Simulation summary

Within r²SCAN+rVV10, tetragonal ordered Mg0.5Hg0.5SiP2 (I-4, #82) is found to have a largest acousto-optic figure of merit for longitudinal sound of 11.90 10⁻¹⁵ s³/kg, a largest Brillouin figure n⁷p²/ρv of 95.0 10⁻⁹ m² s/kg, a change of the mean refractive index with pressure of -4.32 10⁻³ per GPa and a largest stress-optic coefficient of 33.71 per TPa. Within r²SCAN+rVV10, scheelite-type silver perrhenate is found to have a largest acousto-optic figure of merit for longitudinal sound of 104.27 10⁻¹⁵ s³/kg, a largest Brillouin figure n⁷p²/ρv of 1753 10⁻⁹ m² s/kg, a change of the mean refractive index with pressure of 33.38 10⁻³ per GPa and a largest stress-optic coefficient of 27.33 per TPa. orthorhombic-I zirconium oxide (Pbca, #61) was studied in r²SCAN+rVV10, where its largest acousto-optic figure of merit for longitudinal sound equals 0.44 10⁻¹⁵ s³/kg, its largest Brillouin figure n⁷p²/ρv equals 39.2 10⁻⁹ m² s/kg, its change of the mean refractive index with pressure equals -0.13 10⁻³ per GPa and its largest stress-optic coefficient equals 4.38 per TPa. Within r²SCAN+rVV10, Rb2S5 (P212121) is found to have a largest acousto-optic figure of merit for longitudinal sound of 121.40 10⁻¹⁵ s³/kg, a largest Brillouin figure n⁷p²/ρv of 1377.2 10⁻⁹ m² s/kg, a change of the mean refractive index with pressure of 70.44 10⁻³ per GPa and a largest stress-optic coefficient of 49.9 per TPa. tetragonal BaCu2O2 (I4_1/amd, #141) was studied in r²SCAN+rVV10, where its largest acousto-optic figure of merit for longitudinal sound equals 13.70 10⁻¹⁵ s³/kg, its largest Brillouin figure n⁷p²/ρv equals 442.8 10⁻⁹ m² s/kg, its change of the mean refractive index with pressure equals 9.26 10⁻³ per GPa and its largest stress-optic coefficient equals 12.9 per TPa. Within r²SCAN+rVV10, MgIn2S4 (Fd-3m) is found to have a largest acousto-optic figure of merit for longitudinal sound of 1.10 10⁻¹⁵ s³/kg, a largest Brillouin figure n⁷p²/ρv of 5.3 10⁻⁹ m² s/kg, a change of the mean refractive index with pressure of -1.32 10⁻³ per GPa and a largest stress-optic coefficient of 9.74 per TPa. palmierite-type tribarium phosphate was studied in DFT-r2SCAN, where its largest acousto-optic figure of merit for longitudinal sound equals 1.46 10⁻¹⁵ s³/kg, its largest Brillouin figure n⁷p²/ρv equals 46.9 10⁻⁹ m² s/kg, its change of the mean refractive index with pressure equals 5.01 10⁻³ per GPa and its largest stress-optic coefficient equals 2.51 per TPa. β-trilithium phosphate was studied in r²SCAN+rVV10, where its largest acousto-optic figure of merit for longitudinal sound equals 0.25 10⁻¹⁵ s³/kg, its largest Brillouin figure n⁷p²/ρv equals 24.0 10⁻⁹ m² s/kg, its change of the mean refractive index with pressure equals 2.53 10⁻³ per GPa and its largest stress-optic coefficient equals 1.31 per TPa.